* Ge-site As impurity in the a-Ti$_{0.62}$(Si,Ge)0.38 contact layer on Si$_{0.5}$Ge$_{0.5}$ (sample 1, site 7, coordination shell: 8 Ti, 1 Si): HSE06+SOC E$_{seg}$ relative to the bulk -1.49 eV, electron SBH shift 0.012 eV
* Si-site Al at the junction of amorphous Ti$_{0.50}$(Si,Ge)0.50 with Si$_{0.5}$Ge$_{0.5}$ (sample no. 4, layer 3, site no. 1, local environment: 3 Ge, 1 Si): HSE06+SOC E$_{seg}$ relative to the bulk -0.85 eV, electron SBH shift 0.347 eV
* P-on-Ge defect in atomic layer 3 (site 2, next to 3 Ge and 1 Si atoms) of the Si$_{0.5}$Ge$_{0.5}$/amorphous Ni$_{0.50}$(Si,Ge)0.50 junction, sample 3: HSE06+SOC E$_{seg}$ relative to the bulk -1.00 eV, electron SBH shift -0.451 eV
* Ga-doped a-Ti$_{0.50}$(Si,Ge)0.50/Si$_{0.5}$Ge$_{0.5}$ interface (sample 2, dopant on Si site 2 in layer 2, coordination 1 Ti + 2 Ge + 2 Si): HSE06 (VASP, unrelaxed, k points: 2) E$_{seg}$ relative to the bulk -0.95 eV, electron SBH shift 0.305 eV
* As at film void site 3 (neighbors Ti ×4, Si ×4) in a-Ti$_{0.50}$Si$_{0.50}$/Si contact stack sample #17: HSE06+SOC E$_{seg}$ relative to the bulk -0.39 eV, electron SBH shift 0.000 eV
* silicon contacted by amorphous Pt$_{0.50}$Si$_{0.50}$ (sample 3) with As in place of Si at site 1 of plane 4 (4 neighboring Si atoms): r2SCAN (VASP, relaxed, cells: 2, spin orbit: False) E$_{seg}$ relative to the bulk -0.86 eV, electron SBH shift -0.961 eV, volume expansion caused by the dopant 2.95 Å^3
* sample 13 of the a-Ti$_{0.50}$(Si,Ge)0.50/Si$_{0.5}$Ge$_{0.5}$ contact stack with B in place of Ge in the film (site 3, coordination shell of 5 Ti, 1 Ge and 1 Si): HSE06 (VASP, unrelaxed, k points: 2) E$_{seg}$ relative to the bulk -0.57 eV, electron SBH shift 0.086 eV
* Si-site P at the junction of amorphous Ti$_{0.50}$(Si,Ge)0.50 with Si$_{0.5}$Ge$_{0.5}$ (sample no. 15, layer 1, site no. 1, local environment: 3 Ge, 1 Si): HSE06 (VASP, unrelaxed, k points: 2) E$_{seg}$ relative to the bulk -0.75 eV, electron SBH shift -0.520 eV
* sample 4 of the junction between Si$_{0.5}$Ge$_{0.5}$ and amorphous Ti$_{0.33}$(Si,Ge)0.67 with In in place of Ge (atomic layer 3, site 4, first coordination shell: 1 Ti, 1 Ge, 3 Si): HSE06+SOC E$_{seg}$ relative to the bulk -0.76 eV, electron SBH shift 0.470 eV
* In in a void of the film (site 3, with 2 Ti and 8 Ge as neighbours) at a contact of amorphous Ti0.50Ge0.50 on Ge, sample 2: r2SCAN (our DFT code, on VASP's structure, k points: 4) E$_{seg}$ relative to the bulk 0.01 eV, electron SBH shift -0.072 eV
* Si-site Se at the junction of amorphous Ti$_{0.33}$(Si,Ge)0.67 with Si$_{0.5}$Ge$_{0.5}$ (sample no. 4, layer 3, site no. 2, local environment: 1 Ge, 3 Si): r2SCAN (our DFT code, on VASP's structure) E$_{seg}$ relative to the bulk -0.85 eV, electron SBH shift -0.170 eV
* Sb for Si in plane 4 (site 1, with 4 Si as neighbours) at a contact of amorphous Pt0.50Si0.50 on Si, sample 3: HSE06+SOC E$_{seg}$ relative to the bulk -0.88 eV, electron SBH shift -1.036 eV
* silicon contacted by amorphous Ti$_{0.50}$Si$_{0.50}$ (sample 11) with In in place of Si at site 1 of plane 3 (4 neighboring Si atoms): HSE06 (VASP, unrelaxed, k points: 2, spin orbit: False) E$_{seg}$ relative to the bulk -0.81 eV, electron SBH shift 0.333 eV
* substitutional P on Si site 1 (1 Ti and 4 Si neighbors) in layer 2 of the a-Ti$_{0.50}$Si$_{0.50}$/Si interface (sample 7): HSE06+SOC E$_{seg}$ relative to the bulk -0.52 eV, electron SBH shift -0.220 eV
* Se for Si in plane 1 (site 1, with 4 Si as neighbours) at a contact of amorphous Ti0.33Si0.67 on Si, sample 2: r2SCAN (VASP, unrelaxed) E$_{seg}$ relative to the bulk -1.26 eV, electron SBH shift -0.350 eV
* B for Si in plane 1 (site 2, with 1 Zr and 3 Si as neighbours) at a contact of amorphous Zr0.50Si0.50 on Si, sample 3: r2SCAN (our DFT code, unrelaxed, k points: 4) E$_{seg}$ relative to the bulk -0.34 eV, electron SBH shift 0.209 eV
* silicon contacted by amorphous Ti$_{0.50}$Si$_{0.50}$ (sample 1) with B in place of Si at site 2 of plane 3 (4 neighboring Si atoms): HSE06+SOC E$_{seg}$ relative to the bulk -1.03 eV, electron SBH shift 0.326 eV
* interstitial carbon occupying a film void with no near neighbours (site 1) in model 4 of the amorphous Ti$_{0.33}$Si$_{0.67}$-on-silicon contact: r2SCAN (VASP, relaxed, force limit: 0.01) E$_{seg}$ relative to the bulk -0.13 eV, electron SBH shift -0.042 eV, volume expansion caused by the dopant 2.51 Å^3